First-principles data

At the HSE06 on r²SCAN geometries level, magnesium interstitial in amorphous CaMgSi$_2$O$_6$ (electron chemical potential at midgap) (remark: not checked against measurements; a learned potential made the glass) shows a most stable charge state of 2 e.